First-principles data

Interstitial Ar in TiSi2 [Fddd] (most stable site, Ar takes a site of Si and pushes that atom out, Ar next to 5 Ti and 10 Si, host Si displaced off the lattice sites) was studied in DFT-r2SCAN, where its Ar vibrational energy ħω (lowest of three modes, frozen host lattice) equals 21 meV, its energy quantum of the second-highest of the three localised argon vibrations with the host held fixed equals 27 meV and its vibrational quantum hν of Ar in a rigid host (stiffest of three modes) equals 28 meV.
The O vacancy complexed with the O vacancy (VO–VO) in alpha-quartz SiO$_{2}$ (net spin 1 μB at charge +1 and 0 μB at charge 0, in a metastable form at charge +1) was studied in DFT-HSE06 (remark: one charge is never the lowest (negative U); such energies were too low in their lab check), where its vertical emission energy for radiative electron capture at charge state +1 equals 4.00 eV, its vertical absorption energy for exciting an electron from the defect at charge 0 to the conduction band equals 7.74 eV, its E$_{em}$^vert (h⁺ capture, initial q = 0) equals 0.09 eV and its vertical photoionisation energy for hole release from charge state +1 equals 3.82 eV.